crystal, system, functional, remark, thermochemical threshold at 0 K [eV]
gas-phase DEA channel Ge(SH)3 + e⁻ → Ge(SH)2 + SH⁻, -, B2GP-PLYP-D3(BJ)//ωB97X-D3(BJ), not checked against measurements, -0.85
the gas-phase dissociative electron attachment e⁻ + CNMe → CN⁻ + CH3, parent molecule: methyl isocyanide, ωB97M-V//ωB97X-D3(BJ), not checked against measurements, 0.38
the gas-phase dissociative ionization e⁻ + CH2Cl2 → CH2Cl⁺ + Cl + 2 e⁻, -, B2GP-PLYP-D3(BJ)//ωB97X-D3(BJ), this method's mean absolute error is over its lab check's limit, 11.96
PH2⁻ formation by electron attachment to gas-phase PH3 with loss of a neutral hydrogen atom, -, ωB97M-V//ωB97X-D3(BJ), not checked against measurements, 2.28
gas-phase electron-impact dissociative ionization CdF + e⁻ → Cd⁺ + F + 2e⁻, -, r²SCAN-D4//ωB97X-D3(BJ), not checked against measurements, 11.58
gas-phase dissociative electron attachment e⁻ + ReO2(OMe) → ReO2⁻ + OCH3, -, B2GP-PLYP-D3(BJ)//ωB97X-D3(BJ), not checked against measurements, 2.60
the gas-phase dissociative ionization e⁻ + O2CH → HCO⁺ + O + 2 e⁻, parent molecule: the neutral radical of the formato ligand, B2GP-PLYP-D3(BJ)//ωB97X-D3(BJ), not checked against measurements, 12.23
the gas-phase ion-pair formation e⁻ + Rh(NO) → Rh⁺ + NO⁻ + e⁻, -, B2GP-PLYP-D3(BJ)//ωB97X-D3(BJ), not checked against measurements; an atom's spin-orbit lowering may be too small, 10.63
the gas-phase dissociative ionization e⁻ + AsH(tBu) → As(tBu) + H⁺ + 2 e⁻, -, PBE0-D3(BJ)//ωB97X-D3(BJ), not checked against measurements, 16.49
TaCl2⁻ formation by electron attachment to gas-phase TaCl3 with loss of a neutral chlorine atom, -, B2GP-PLYP-D3(BJ)//ωB97X-D3(BJ), not checked against measurements; a ground state's spin is unsure, 3.31
the gas-phase dissociative electron attachment e⁻ + NHMe → CH3 + NH⁻, parent molecule: methylaminyl radical, PBE0-D3(BJ)//ωB97X-D3(BJ), not checked against measurements, 3.13
the gas-phase ion-pair formation e⁻ + AcOEt → OEt⁻ + CH3CO⁺ + e⁻, parent molecule: ethyl acetate, B2GP-PLYP-D3(BJ)//ωB97X-D3(BJ), not checked against measurements, 9.47